Relaxed structures from a DFT study of the gas-phase oxidative addition PtCl2(CO)2 + Cl2 → PtCl4(CO)2

They can include metastable forms and fragments. Learned potentials proposed many of the starting structures.

A free molecule (2 C, 4 Cl, 2 O and 1 Pt atoms, singlet), relaxed in ωB97X-D3(BJ):
9
pbc="F F F"
Pt 0 0.001 0
C 1.895 0.346 0.375
O 2.976 0.541 0.589
C -1.895 -0.346 -0.375
O -2.975 -0.545 -0.59
Cl 0.41 -2.281 0.029
Cl -0.409 2.283 -0.029
Cl 0.44 0.051 -2.276
Cl -0.441 -0.049 2.276
